Calculated properties

Q: What does r²SCAN give for Li2P2S6 (space group C2/m)?
A: The strongest infrared line is 512 cm-1, the strongest infrared line's intensity is 1292 km/mol, the total infrared intensity is 4072 km/mol and the highest polar longitudinal frequency is 671 cm-1.

Q: What does r2SCAN+U and HSE06 give for kutnohorite CaMn(CO3)2?
A: The strongest infrared line is 1409 cm-1, the strongest infrared line's intensity is 6085 km/mol, the total infrared intensity is 7849 km/mol and the highest polar longitudinal frequency is 1568 cm-1.

Task: estimate the r2SCAN+U and HSE06 result for orthorhombic AgFeF4 (space group Cmcm).
Answer: strongest infrared line 516 cm-1, strongest infrared line's intensity 399 km/mol, total infrared intensity 1937 km/mol and highest polar longitudinal frequency 618 cm-1

Task: estimate the r²SCAN result for rhombohedral K3(B12H12)I (space group R-3m).
Answer: strongest infrared line 2546 cm-1, strongest infrared line's intensity 2207 km/mol, total infrared intensity 4792 km/mol and highest polar longitudinal frequency 2600 cm-1

Q: What does PBEsol+U give for Rh2O3(II)-type Fe2O3 (space group Pbcn)?
A: The strongest infrared line is 292 cm-1, the strongest infrared line's intensity is 1351 km/mol, the total infrared intensity is 5851 km/mol and the highest polar longitudinal frequency is 611 cm-1.

Q: What does r²SCAN give for monoclinic La2B8O15 (space group P2/c)?
A: The strongest infrared line is 982 cm-1, the strongest infrared line's intensity is 2999 km/mol, the total infrared intensity is 26418 km/mol and the highest polar longitudinal frequency is 1345 cm-1.

Q: What does r²SCAN give for Y2OS2 (space group P21/c)?
A: The strongest infrared line is 229 cm-1, the strongest infrared line's intensity is 524 km/mol, the total infrared intensity is 3621 km/mol and the highest polar longitudinal frequency is 502 cm-1.

Task: estimate the r2SCAN+rVV10 and r2SCAN result for orthorhombic C3H8ON2 (space group Fdd2).
Answer: strongest infrared line 3429 cm-1, strongest infrared line's intensity 1516 km/mol, total infrared intensity 4532 km/mol and highest polar longitudinal frequency 3469 cm-1

Task: estimate the r2SCAN+U and HSE06 result for monoclinic Sr2FeAl3O8 (space group P21).
Answer: strongest infrared line 756 cm-1, strongest infrared line's intensity 1077 km/mol, total infrared intensity 8720 km/mol and highest polar longitudinal frequency 904 cm-1

Q: What does r2SCAN+rVV10 and r2SCAN give for monoclinic Tl2CO3 (space group C2/m)?
A: The strongest infrared line is 1349 cm-1, the strongest infrared line's intensity is 2011 km/mol, the total infrared intensity is 4718 km/mol and the highest polar longitudinal frequency is 1457 cm-1.

Task: estimate the r2SCAN and HSE06 result for tetragonal SrCaCu2F8 (space group I-4).
Answer: strongest infrared line 438 cm-1, strongest infrared line's intensity 1347 km/mol, total infrared intensity 2808 km/mol and highest polar longitudinal frequency 555 cm-1

Q: What does r2SCAN+rVV10 and r2SCAN give for orthorhombic Sr2SnS4 (space group Ama2)?
A: The strongest infrared line is 236 cm-1, the strongest infrared line's intensity is 311 km/mol, the total infrared intensity is 2164 km/mol and the highest polar longitudinal frequency is 381 cm-1.

Q: What does r2SCAN and HSE06 give for BaCuTiS3 (space group Cmcm)?
A: The strongest infrared line is 214 cm-1, the strongest infrared line's intensity is 1195 km/mol, the total infrared intensity is 3028 km/mol and the highest polar longitudinal frequency is 346 cm-1.

Task: estimate the r²SCAN result for rhombohedral AgAsO3 (space group R-3).
Answer: strongest infrared line 497 cm-1, strongest infrared line's intensity 1369 km/mol, total infrared intensity 3055 km/mol and highest polar longitudinal frequency 737 cm-1

Task: estimate the r²SCAN result for orthorhombic K4BaSi3O9 (space group Ama2).
Answer: strongest infrared line 1019 cm-1, strongest infrared line's intensity 1268 km/mol, total infrared intensity 9702 km/mol and highest polar longitudinal frequency 1082 cm-1

Task: estimate the r²SCAN result for orthorhombic BiCuZrS4 (space group Imma).
Answer: strongest infrared line 142 cm-1, strongest infrared line's intensity 1236 km/mol, total infrared intensity 4371 km/mol and highest polar longitudinal frequency 336 cm-1

Task: estimate the r²SCAN result for NbSbO4 (space group Pna21).
Answer: strongest infrared line 511 cm-1, strongest infrared line's intensity 1422 km/mol, total infrared intensity 11047 km/mol and highest polar longitudinal frequency 908 cm-1

Task: estimate the r²SCAN result for monoclinic Zn2Ge3O8 (space group C2/m).
Answer: strongest infrared line 433 cm-1, strongest infrared line's intensity 2562 km/mol, total infrared intensity 8284 km/mol and highest polar longitudinal frequency 761 cm-1

Q: What does r²SCAN give for orthorhombic CaAlPO (space group Pmc21)?
A: The strongest infrared line is 417 cm-1, the strongest infrared line's intensity is 898 km/mol, the total infrared intensity is 2855 km/mol and the highest polar longitudinal frequency is 725 cm-1.

Q: What does r2SCAN and HSE06 give for monoclinic TcO2 (space group P21/c)?
A: The strongest infrared line is 447 cm-1, the strongest infrared line's intensity is 1203 km/mol, the total infrared intensity is 3751 km/mol and the highest polar longitudinal frequency is 840 cm-1.

Q: What does r²SCAN give for monoclinic LaHo3S6 (space group P21/m)?
A: The strongest infrared line is 183 cm-1, the strongest infrared line's intensity is 1384 km/mol, the total infrared intensity is 5000 km/mol and the highest polar longitudinal frequency is 347 cm-1.

Q: What does r2SCAN+U and HSE06 give for orthorhombic Zn2Ni11O13 (space group Immm)?
A: The strongest infrared line is 374 cm-1, the strongest infrared line's intensity is 4720 km/mol, the total infrared intensity is 14760 km/mol and the highest polar longitudinal frequency is 589 cm-1.

Q: What does r²SCAN give for Ba4MgSi2N6 (space group Fddd)?
A: The strongest infrared line is 808 cm-1, the strongest infrared line's intensity is 2916 km/mol, the total infrared intensity is 13871 km/mol and the highest polar longitudinal frequency is 885 cm-1.

Q: What does r²SCAN give for MgInGaF6 (space group P312)?
A: The strongest infrared line is 423 cm-1, the strongest infrared line's intensity is 1009 km/mol, the total infrared intensity is 2348 km/mol and the highest polar longitudinal frequency is 559 cm-1.